Computed values

BEEF-vdW gives Sr₂Au₂Sn (C2/m) a cell volume per atom of 29.1 Å3/atom.